hybrid DFT (HSE06) predicts that orthorhombic CsInCl2 (Cmcm) has a calculated lowest direct bandgap of 2.691 eV.
hybrid DFT (HSE06) predicts that monoclinic InGaP2 (Cm) has a calculated band gap of 1.53 eV. When InGaP2 (phase not stated) is measured, the band gap is 1.8 eV.
DFT (LDA) predicts that tetragonal CuGeO2 (P4/nmm) (in the unit cell of SnGeO2) has a DOS within ~0.2 eV of E_F of 0.241 states/eV per atom.
MACE-MPA-0 (machine-learned potential) gives AlB2-type ScB2 (P6/mmm) (uniaxially strained by -1% along [1-100]) an E_strain of 1.440 meV per atom and a longitudinal stress in uniaxial tension (+) or compression (−) of -4.622 GPa.
DFT-PBE gives TiWO5 (Pm) (on the lattice of HfWO5) an avg. NN distance r_NN of 1.865 Å and an avg. NN distance at the Ti site (5 neighbors) of 2.018 Å.
rev-vdW-DF2 predicts that trigonal SiH (P-3m1) (-1% (0001) biaxial strain) has an E_strain of 1.497 meV per atom and a mean in-plane stress σ_∥ (positive = tensile) of -1.427 GPa.
DFT (r2SCAN) gives Ba2TiSnO6 (P4/mmm) (at 9 GPa) a calculated lowest direct bandgap of 2.516 eV.
DFT-PBE gives Pb3ZrNb2O9 (Pmm2) a DOS within ~0.4 eV of E_F of 0.272 states/eV per atom.